DFT results

DFT (r2SCAN) predicts that SrLa3MgAlO8 (space group Amm2) has a density of 6.17 g/cm³, an energy above competing phases of 5 meV/atom and a cohesive energy of 6.43 eV/atom.
DFT (r2SCAN) predicts that BiTa2O6F (space group Imma) has a density of 7.96 g/cm³, an energy above competing phases of 72 meV/atom and a cohesive energy of 6.27 eV/atom.